With rev-vdW-DF2, we obtain for Bi1 Ge1 In1 Se1 (P3m1) a formation energy of -0.17 eV atom⁻¹.
With DFT-PBEsol, we obtain for Co2 Fe1 Mn8 Pt1 (Pm) (remark: doubtful) a formation energy of -0.03 eV atom⁻¹.
With DFT-PBEsol, we obtain for As2 Co2 Ti1 (P$\bar{3}$m1) a formation energy of -0.49 eV atom⁻¹.
With vdW-DF3-opt2, we obtain for Ca1 Cu2 Ge2 La1 Si2 (Amm2) (superlattice, 1/1 stacking) (remark: doubtful: it includes the strain energy of another functional's geometry) a formation energy of -0.52 eV atom⁻¹.
Calculations on Cl5 Rb2 Ti1 (P4/mmm) with rMS-RPBEl (remark: doubtful: it includes the strain energy of another functional's geometry) yield a formation energy of -1.77 eV atom⁻¹.
Calculations on B1 Ga1 Mn1 (C2/m) with PET-OMat-S (machine-learned potential) yield a formation energy of -0.16 eV atom⁻¹.
With DFT-HSE06, we obtain for Ca1 Ge1 Ni2 Si1 (P4/nmm) a formation energy of -0.55 eV atom⁻¹.
With HSE06+D3(BJ), we obtain for tetragonal BiOBr (remark: doubtful: it includes the strain energy of another functional's geometry) a formation energy of -1.29 eV atom⁻¹. In experiments on BiOBr (P4/nmm), the formation enthalpy is -297 kJ/mol.